Computed values

Formula & Space group & System & Functional & Remark & Result \\
\hline
niobium bromide NbBr5 & Pnma & - & r2SCAN+rVV10//rev-vdW-DF2 & not checked against measurements & enthalpy of formation at 298 K from solid Nb and Br2 gas at 1 bar (harmonic approximation) -1.250 eV/atom \\
Si(111), with one H on each top Si atom & - & etch step (*Si)GeF3 + F(g) → *Si• + GeF4(g) (F• breaking the last Ge-Si back bond, from the Ge side), 1.15 nm² cell & rev-vdW-DF2//r2SCAN+rVV10 & not checked against measurements & reaction energy ΔE = E(separated products) − E(separated reactants) -2.27 eV \\
amorphous Si3N4 with 4.3 NH2 and 4.3 NH per nm² & - & reaction N-H* + Hf(MeCp)2Me2 → N-Hf(MeCp)2Me* + CH4 (Hf(MeCp)2Me2 = dimethylbis(methylcyclopentadienyl)hafnium) at a full inhibitor layer of acetic acid (bound by AcOH + NH2* → C2H3O2* + NH3; 4.3 per nm²), 1.16 nm² cell, gas at 10 Pa & transition-state theory on optB88-vdW//r2SCAN+rVV10 & not checked against measurements; a spectator ligand has slipped on or left its metal; its edge-sharing tetrahedra may be unusually reactive; one patch of a glass that a learned potential made; the slab has a lower form; with estimated vibrations & base-10 logarithm of the per-site net rate in s⁻¹ at 150 °C, assuming no competing reactions -21.7; base-10 logarithm of the per-site net rate in s⁻¹ at 250 °C, assuming no competing reactions -18.2; base-10 logarithm of the per-site net rate in s⁻¹ at 350 °C, assuming no competing reactions -15.7 \\
the aqueous oxidation of the Si-H bond of Si(GeH3)(SiH3)2-H (a cluster model of SiGe) by peracetic acid & - & 3 further explicit waters, etchant at 1 mol/L, one-step oxidation & PBE0-D3(BJ)/SMD//B3LYP-D4 & this method missed its lab check; B3LYP-D4 and ωB97M-V disagree, so the saddle may be misplaced & Gibbs energy of activation at 25 °C taken as the largest increase from the reactants or any preceding minimum 110.9 kJ mol⁻¹; log10(k_Eyring/s⁻¹) per bond at 25 °C with 1 mol/L etchant -6.6 \\